Task: estimate the r2SCAN result for the (10-10) face of trigonal TaWN [P31m, No. 157] (18.0 Å slab).
Answer: average nearest-neighbor distance 2.076 angstrom, film thickness (nucleus to nucleus) 16.50 angstrom and minimum interatomic distance 1.978 angstrom

Q: What does HISS give for the (100) face of monoclinic RbAgO2 [C2/c, No. 15] (16.3 Å slab)?
A: The EA is 4.04 eV.

Q: What does r2SCAN give for monoclinic Sc5BiSb3Te [Cm, No. 8]?
A: The DOS within ~0.4 eV of EF is 0.315 states/eV per atom and the energy of mixing ΔE_mix (reference states: Sc5Bi4Te and Sc5Sb4Te, both in space group I4/m) is 0.696 meV atom⁻¹.

Task: estimate the optB88-vdW result for rhombohedral Ca3Ni7SiGe [R3m, No. 160].
Answer: calculated band gap Eg 0.00 eV

Task: estimate the r2SCAN+rVV10 result for a neutral Co(Sn) center (next to 2 Ag, 1 Au, 3 Co and 3 Sn) in monoclinic Co2AuAgSn4 [P2/m, No. 10] (32-atom supercell) (remark: doubtful).
Answer: largest local magnetic moment (spin contribution) 2.144 μ_B

Q: What does HSE06 give for Sr2AuZn3 [Fmmm]?
A: The DOS within ~0.4 eV of EF is 0.527 states/eV per atom.

Q: What does HSE06 give for a neutral O vacancy (site 2 of 4) in NaLaTi2O6 [Pmn21] (40-atom cell) (remark: doubtful)?
A: The net magnetic moment of the simulation cell (spin only) is 2 μ_B.

Task: estimate the r2SCAN result for the (010) surface of BaMgS2 [Pmmn] (12.5 Å film).
Answer: EA 2.34 eV

Q: What does N12 give for Ba2PbF6 [Immm]?
A: The hole effective mass (harmonic mean over directions) is 3.449 mₑ.

Task: estimate the PBEsol result for the (010) face of monoclinic NbRh [P2_1/m, No. 11] (11.4 Å slab).
Answer: DOS within ~0.2 eV of EF 1.050 states/eV per atom

Task: estimate the PET-MAD-S 1.6 (machine-learned potential) result for monoclinic Li4NbSnF12 [C2/m, No. 12].
Answer: formation energy per atom -3.13 eV per atom

Q: What does LDA give for the (001) face of tetragonal CaNi4Si6 [I-42m, No. 121] (4.2 Å slab)?
A: The WF is 4.89 eV.